| Crystal | Space group | Case | Method | Electron work function [eV] |
|---|---|---|---|---|
| EuSc4O6 | Cmcm | (001) surface | r²SCAN | 3.01 |
| In7Pd6Rh2Zn | Fd-3m | (211) surface | r²SCAN+rVV10 | 4.53 |
| C12N6Nb7Ta9 | P-31m | (2-1-14) surface | r²SCAN | 3.61 |
| NbReTaW | F-43m | (110) surface | r²SCAN | 4.65 |
| B2Co3Hf | P6/mmm | (11-21) surface, spin polarisation off | r²SCAN | 4.75 |
| Heusler AlPd2Ti | - | (110) surface | r²SCAN | 4.27 |
| AcSi | Cmcm | (010) surface | r²SCAN+rVV10 | 2.38 |
| KN16Si8TiW3 | P-6m2 | (0001) surface | r²SCAN | 0.89 |
| Ir2OSc6 | P2_1/c | (10-4) surface | r²SCAN | 3.38 |
| Au7Ir3Zr5 | Cm | (010) surface | r²SCAN | 4.43 |
| FeRh | P4/nmm | (106) surface | r²SCAN | 4.78 |
| RhPdBi2 | P-3m1 | (10-10) surface | r²SCAN+rVV10 | 4.38 |
| Ag2HfPd2 | Cmcm | (010) surface | GGA-PBEsol | 4.38 |
| CoPt2Sn3 | P6_3/mmc | (11-20) surface | r²SCAN | 4.64 |
| BBeMo | P6_3/mmc | (11-24) surface | DFT-LDA | 4.95 |
| Zr3Si2C2 | P-3m1 | (10-11) surface | GGA-PBEsol | 3.56 |